Within DFT (PBEsol), Au2Na5Ag (P-4m2) is found to have a theoretical bandgap energy of 0.00 eV.
GaNaH2 (Cmcm) was studied in r2SCAN meta-GGA, where its heat of formation equals -0.22 eV atom⁻¹.